DFT results

1. C6HBr2N3O6 (C2), at 1.5 GPa: TASK (remark: doubtful) hole mass (harmonic mean over directions) 2.545 m_e
2. IrBiSe (P2₁3, No. 198), -0.8% uniaxial strain parallel to [111]: MS1 hole mass (harmonic mean over directions) 0.339 m_e